Within rev-vdW-DF2, CH3(ads) on Ir(211) with an initial EtCp coverage of 1.6 per nm² (1.82 nm² cell) (remark: this method missed its lab check on clean surfaces) is found to have an adsorbate binding energy (negative = attractive) of -2.60 eV.

Within r2SCAN+rVV10//rev-vdW-DF2, 1,3-cyclohexadiene on the Mo(110) surface with 3.6 N(CH3)2/nm² preadsorbed (1.12 nm² cell, chd: 1,3-cyclohexadiene) (remark: the same calculation in rev-vdW-DF2 missed its lab check on clean surfaces; the layer rearranges into a higher form than its reference, and a lower one may exist) is found to have an adsorbate binding energy (negative = attractive) of -1.49 eV and a ΔE_ads relative to the clean surface (positive = weaker adsorption) of 1.55 eV.